At the r2SCAN level, an As DB (AsGaIn back-bonded) near Al₂O₃/In₀.₅Ga₀.₅As(001) with As termination (1.4 Å into the In0.5Ga0.5As from interface 2, the lower As-terminated (001) face of In0.5Ga0.5As against Al2O3, total charge 0, reaction: among the atoms of As-H + HF, a step that breaks As-H, As-H and Al-F and forms As-F and H-H) (remark: one path at one site in one model; not checked against measurements) shows an initial-state energy relative to the isolated neutral passivated site and gas-phase HF of -1.71 eV.
According to RPBE, a Si dangling bond (backed by three C) near the interface of nitrided SiO2 on the polar faces of 4H-SiC (0.7 Å into the 4H-SiC from interface 1, the Si face, (0001), of 4H-SiC against nitrided SiO2, total charge 0, reaction: Si-H + HF → Si-F + H2) (remark: one path at one site in one model; not checked against measurements) has an initial-state energy relative to the isolated neutral passivated site and gas-phase HF of 0.51 eV, an energy of the activated complex (ref. charge-neutral passivated site alone and free HF) of 2.14 eV and an E(separated products) − E(separated reactants) of -1.05 eV.